| Crystal | Space group | Method | Maximum thickness-shear electromechanical coupling coefficient k² [%] | Maximum effective transverse piezoelectric coefficient e31,f [C/m2] | Energy harvesting figure of merit in the optimum orientation [GPa] |
|---|---|---|---|---|---|
| B4Mn3O12Y | R3, rhombohedral | r2SCAN+U and HSE06 | 4.1 | 0.85 | 7.6 |